Calculations on O/Mo(1 ML)/Re(0001) with PET-MAD (a learned potential) yield a ΔE_ads(O, θ = 1/4 ML) of -5.78 eV, an E_ads(O) from 1/4 to 1/2 ML of -5.04 eV, a differential adsorption energy of oxygen on going from 1/2 to 1 monolayer of -4.56 eV and an ω_⊥ of adsorbed O at θ = 1/4 ML of 542 cm-1.